First-principles data

| compound | space group | case | theory | remark | result |
|---|---|---|---|---|---|
| ordered AlP0.8As0.2 | I-4 | at 1 GPa | r2SCAN | without LO-TO splitting | top zone-centre optical mode 443 cm^-1 |
| Ga7P4Sb3 | R3m | - | PET-OMat-S (machine-learned potential) | - | G_VRH 32.28 GPa; E_Hill 81.43 GPa; single-crystal elastic constant C11 102.3 GPa; single-crystal elastic constant C12 32.64 GPa; single-crystal elastic constant C13 32.06 GPa; single-crystal elastic constant C33 114.0 GPa |
| SnPdF6 | R-3 | +0.75% biaxial strain in the (0001) plane | PET-MAD-S 1.6 (machine-learned potential) | - | lowest optical phonon frequency at Γ (imaginary shown as negative) -69.87 cm^-1 |
| Au2CuIn | I4/mmm | - | PBEsol | - | incompressibility 138 GPa |
| YSi2 | C2/m | - | HSE06 | - | D(E) averaged from about 0.2 eV below to about 0.2 eV above EF 0.280 states/eV per atom |
| YKSe2 | R3m | - | LDA | - | atomic volume 27.3 Å³ per atom |
| Sr3AsP | Pmmn | - | HSE06 | - | ΔHf -1.17 eV per atom |
| In3Hg2CdSb3O3 | Cm | - | PBEsol | - | lowest optical phonon frequency at Γ (imaginary shown as negative) 25.56 cm^-1 |
| Heusler SnPd2Y | - | - | HSEsol | - | D(E) averaged from about 0.2 eV below to about 0.2 eV above EF 0.397 states/eV per atom; mean Fermi velocity ⟨vF⟩ 6.372 10⁵ m/s |
| W2NiCoAs4 | P-3m1 | - | PBEsol | - | ΔHf -0.18 eV per atom |
| GaY3O6 | Cmc2_1 | at 4 GPa | PBEsol | - | lowest optical phonon frequency at Γ (imaginary shown as negative) 92.73 cm^-1 |
| Mg2NH | R-3m | - | RPA@r²SCAN | - | ΔHf -0.65 eV per atom |
| CuLaSi2 | R-3m | - | PBEsol | - | θD from elastic constants 345.5 K |
| ordered Ga0.25In0.75As | P-3m1 | - | PBEsol | - | crystal density 6.787 g cm⁻³; average distance from each atom to its closest neighbor 2.774 Å; unit-cell parameter a 3.881 Å; cell parameter along the c axis 13.39 Å; ⟨dNN⟩ (In site, 6-fold coordination) 2.834 Å |
| HfCa4Ge3O12 | P-1 | - | PBEsol | without LO-TO splitting | top zone-centre optical mode 817 cm^-1 |
| Mo4W3Ta | Pmmm | +1.5% biaxial strain in the (100) plane | HSE06 | - | atomic volume 16.2 Å³ per atom |